Computed values

DFT-r2SCAN gives Y2MnRuO6 (yttrium manganese ruthenium oxide) [P21/c, #14] a ΔEf of -2.7 eV per atom.

r2SCAN+rVV10 predicts that Na2CrCl4 [P21/c] has a ΔEf of -1.8 eV per atom.

DFT-r2SCAN gives the Li-Ni-Zn compound LiNi2Zn5 [P4/mmm, #123] a ΔEf of -0.2 eV per atom.

r2SCAN+rVV10 predicts that Tl2Pt3S4 (thallium platinum sulfide) [Immm, #71] has a ΔEf of -0.5 eV per atom.

r2SCANh gives Ba2DyNbO6 [Fm-3m] a ΔEf of -3.4 eV per atom.

DFT-r2SCAN predicts that the Mo-Co-Zn-Al compound MoCo2ZnAl4 [I4/mmm, #139] has a ΔEf of -0.4 eV per atom.

r2SCAN+rVV10 gives rubidium magnesium triiodide (RbMgI3) [Pnma, #62] a ΔEf of -1.4 eV per atom.

DFT-r2SCAN predicts that KBa3Ag4O8 [I4/mmm] has a ΔEf of -1.4 eV per atom.